First-principles data

| formula | symmetry | system | theory | density of electronic states g(E) within roughly 0.2 eV on either side of the Fermi level [states/eV per atom] |
|---|---|---|---|---|
| HfPdZn2 | F-43m | (110) surface, 8.9 Å film | PBEsol | 0.651 |